* Al in Fm-3m, vacancy-assisted Ir migration, substituting for Al, as a complex with a vacant Al site: PBEsol on r²SCAN geometries (remark: the same calculation in r2SCAN missed its lab check on differences between solutes) activation energy of diffusion with equilibrium vacancies 2.25 eV, activation energy of diffusion at a fixed vacancy concentration 1.56 eV
* GaN, F–Mn complex (Fᵢ–Mn_Ga), charge 0, spin 3/2, about Cs symmetry, nucleus: Ga with 4 N at 1.95 to 2.05 Å and 1 F at 2.04 Å, 3.15 Å from the atom with the most spin, mean of 2 alike: DD-PBE0 on HSE06 geometries quadrupole coupling eQVzz/h of ⁶⁹Ga 13.4 MHz, net spin on the atom (in its Voronoi cell) 0.007 electrons
* amorphous Si3N4 with 4.3 F and 4.3 NH per nm², etch step H(g) → H (on the site's neighbour N), with none of the surface's bonds parted (the first reaction of H• near the Si-N back bond (to *NH) of (*N)2(*NH)SiF), near the site: one N that starts bonded to H at 1.01, Si at 1.69 and Si at 1.71 Å, 1.16 nm² cell: transition-state theory on rev-vdW-DF2//r²SCAN+rVV10 (remark: r2SCAN+rVV10 missed its lab check on barriers; another bond may react more easily; its edge-sharing tetrahedra may be unusually reactive; one patch of a glass that a learned potential made; one site of one small amorphous model; semilocal DFT tends to lower or remove radicals' barriers; the surface is metastable, as it has a lower form) log10 of the rate of crossing the barrier in s⁻¹ (from the gas at 1 Torr, per free site, 25 °C) -3.3, log10 of the rate of crossing the barrier in s⁻¹ (from the gas at 1 Torr, per free site, 250 °C) 0.2, log10 of the rate of crossing the barrier in s⁻¹ (from the gas at 1 Torr, per free site, 600 °C) 2.0
* amorphous mixed oxide of indium, gallium and zinc in the atomic proportions 1:1:4, O atom (bonded to 1 Ga and 2 Zn; 3.06 Å from the defect) at an O vacancy with one H 4.2 Å away (charge -1; as H on metal; the missing O was bonded to 4 Zn; the metals nearest to the vacant site are Zn at 1.5 Å, Zn at 1.7 Å, In at 2.1 Å, Zn at 2.7 Å and Zn at 3.3 Å): r²SCAN (remark: not checked against measurements; a learned potential made the glass; it may ionize in a larger cell; metals trap two of the electrons, and in HSE06 such forms are almost never as stable as charge +1; without the cell's charged background, about 0.2 eV higher per unit of positive charge; with the core hole its sign may differ) initial-state O 1s binding-energy shift (relative to its element's mean in the defect-free film) -0.12 eV, initial-state O 1s binding-energy shift (relative to the same atom without the defect) 0.01 eV
* (-111)-oriented monoclinic HfO₂ after surface hydroxylation (2.3 × 10¹⁴ terminal and 2.3 × 10¹⁴ bridging OH groups/cm²), surface O atom (bonded to 2 H and Hf; donating an H bond to O; 0.1 Å above the adsorbate-free surface's top heavy atom) beside reacted SF4 (split into F3S (on O) and F (on Hf)), coverage = 0.76/nm2: r²SCAN on r²SCAN+rVV10 geometries (remark: other products may be lower) Bader charge of O (ground state) -1.30 e, Bader charge of O (with the core hole, counting its charge) -1.03 e
* dissociation Si₂H₆* → SiH₃SiH₂* + H* on the mixed Ru/Si-terminated RuSi(110) surface (CsCl structure) precovered with 2.1 tmm per nm², 0.97 nm² cell, tmm: trimethylenemethane: harmonic transition-state theory on rev-vdW-DF2 (remark: this method missed its lab check on clean surfaces' barriers; an adsorbate has partly split; it may split as it lands) log10 of the forward rate constant in s⁻¹ (200 °C) 8.2, log10 of the forward rate constant in s⁻¹ (300 °C) 9.1, log10 of the forward rate constant in s⁻¹ (400 °C) 9.7
* aqueous conversion of [Ge(C2H3NO2)(OH)3]⁻ (trigonal bipyramidal, singlet, ligand bound by 1 O on N and 1 carbonyl O) to [Ge(C2H4NO2)(OH)4]⁻ (trigonal bipyramidal, singlet, ligand bound by 1 O on N, protonated at amide N), balanced by liquid water; ligand, in any protonation state: acetohydroxamate: ωB97M-V/SMD//B3LYP-D4 with 12 explicit outer waters and a learned potential's vibrations (remark: not checked against measurements; unsure by about 10 kJ/mol) standard Gibbs energy change at 25 °C 11.0 kJ/mol
* gas-phase abstraction by CH₃ from Co(tmeda)Cl₂, giving Co(CH₃N(CH₂)CH₂CH₂N(CH₃)CH₃)Cl₂ and CH₄, tmeda: tetramethylethylenediamine: r²SCAN-D4//ωB97X-D3(BJ) (remark: the same calculation in ωB97M-V missed its lab check on activation energies; spin-contaminated) activation enthalpy at 298 K (from separated reactants, triplet path) 31.8 kJ/mol
* amorphous mixed oxide of indium, gallium and zinc in the atomic proportions 1:3:6, O atom (bonded to 3 Ga; 2.84 Å from the defect) at an O vacancy holding one H (charge +1; as H on metal; the missing O was bonded to 1 Ga and 3 Zn; nearest metals Ga at 1.8 Å, Zn at 2.0 Å, Zn at 2.3 Å, Zn at 2.8 Å and Ga at 3.4 Å): HSE06 on r²SCAN geometries (remark: such values missed their lab check; a learned potential made the glass) quadrupole coupling C_Q of ¹⁷O 4.47 MHz
* aqueous-phase reaction SiH₂(GeH₃)-OH + OH⁻ breaking the Si-O bond (cluster model of SiGe), associative attack at 1 molar etchant, with 3 more water molecules included explicitly: r²SCAN-D4/SMD//B3LYP-D4 (remark: this method missed its lab check) Gibbs energy of the reactant complex relative to the separated reactants (25 °C) -17.2 kJ/mol, Gibbs energy of the first transition state relative to the separated reactants (Si-O forms, 25 °C) 36.9 kJ/mol, Gibbs energy of the intermediate relative to the separated reactants (adduct, 25 °C) 2.6 kJ/mol, Gibbs energy of the second transition state relative to the separated reactants (Si-O breaks and H transfer, 25 °C) 34.3 kJ/mol, Gibbs energy of the product complex relative to the separated reactants (25 °C) -18.1 kJ/mol
* amorphous oxide of In and Ga in the atomic ratio 1:2, In atom (with a share of the trapped electrons; neighbours O at 2.18, 2.20, 2.35 and 2.49 Å; nearest metal In at 2.78 Å; 4.08 Å from the defect) at interstitial H (charge -1; as a hydroxyl; nearest metals Ga at 2.3 Å, Ga at 2.5 Å, Ga at 2.5 Å, Ga at 2.6 Å and In at 3.0 Å): r²SCAN ΔSCF (remark: not checked against measurements; a learned potential made the glass; metals trap two of the electrons, and in HSE06 such forms are almost never as stable as charge +1; includes a lasting rearrangement of the glass; without the cell's charged background, about 0.2 eV higher per unit of positive charge) core-level In 3d binding-energy shift (relative to its element's mean in the defect-free film) -0.52 eV
* iridium(111) carrying a quarter monolayer of oxygen in fcc hollows, (2×2), band of the bend of CH bonded to two C and Ru (mixed with the C-C stretch of CH bonded to two C and Ru; the 4th highest in wavenumber of 6 such; 6 modes per cell) at the reacting site after the step Ru(EtCp)2 → C14H17Ru* + H* (Ru(EtCp)2 dissociates at a C-H bond of an ethyl's CH3), A_cell = 1.0 nm²: r²SCAN+rVV10 (remark: the product may have lower forms) share of the named motion in the band 59 %
* AlN, vacancy–O complex (V_Al–O_N), Cs-symmetric defect, net charge 0: r²SCAN (remark: the ground state's spin is unsure) mean distance from O to 3 Al neighbours (for the defect's O) 1.823 Å, net spin moment 2 μB
* Si out-diffusion at the N-terminated ε-TaN(10-11) surface, 1.2 Si nm⁻², emergence from the most stable subsurface site (2.15–4.3 Å deep) to the most stable surface site: RPBE on rescaled rev-vdW-DF2 geometries (remark: not checked against measurements; a host atom moved far off its site; metastable, as a structure with a displaced host atom lies over 1 eV lower; the saddle leads to a state with a displaced host atom; not the effective barrier, as the route passes a lower minimum that would trap the atom) energy of the saddle point relative to the starting site (without zero-point energy) 0.41 eV
* W in Pm-3n, A15-type, [100] tensile loading, transverse and shear stresses relaxed: r²SCAN Young's modulus (at small strain) 575 GPa
* amorphous mixed oxide of indium, gallium and zinc in the atomic proportions 2:3:1, O atom (bonded to 2 Ga and 1 Zn; 3.33 Å from the defect) at an O vacancy (charge 0; the missing O was bonded to 2 Ga and 1 Zn; nearest metals Ga at 1.5 Å, Zn at 1.8 Å, In at 2.5 Å, Ga at 3.0 Å and Zn at 3.2 Å): r²SCAN (remark: such values missed their lab check; a learned potential made the glass) quadrupole coupling C_Q of ¹⁷O 5.68 MHz, field-gradient asymmetry η 0.30